Crystal  Symmetry  Theory  Remark  Hole effective mass (harmonic mean over directions) [m0]
Cs2PtI2Br2  Pmm2  r2SCAN  doubtful  3.398